Computed values

DFT (r2SCAN) predicts that LaIr₃Ge₂ [P6/mmm, no. 191] has a density of 13.45 g/cm³, an energy above competing phases of 8 meV/atom, a cohesive energy of 6.22 eV/atom and a states at Fermi level of 0.22 per eV per atom.
Measurements on DyCrO3 (Pnma) find an ordered moment of 9.6 μB (orthorhombic perovskite, for Dy, neutron diffraction). r2SCAN+U predicts that DyCrO₃ [Pnma, no. 62] (remark: 4f moments left out) has a largest atomic moment of 2.37 μB, a magnetisation of 0.00 T and a lead of parallel spins over the best other order of -25 meV per magnetic atom.